First-principles data

K4In4AsP3 (P1) by LDA (remark: doubtful: it includes the strain energy of another functional's geometry) → formation energy referenced to the C2/m phases of KInP and KInAs 1.207 meV/atom